{"formula": "ScTaO4", "sg": "P21", "xc": "MACE-MPA-0 (machine-learned potential)", "cell volume per atom [A^3/atom]": 11.2}
{"formula": "PdAu9Ag2", "sg": "P4/mmm", "case": "Zn(Au) (site 3 of 4), 1/36 substitution", "xc": "PET-MAD-S 1.6 (machine-learned potential)", "energy of substitution [eV]": -0.38}